{"formula": "cubic SnZrF₆", "sg": "Fm3̄m, cubic", "xc": "HSE", "calculated band gap [eV]": 5.57}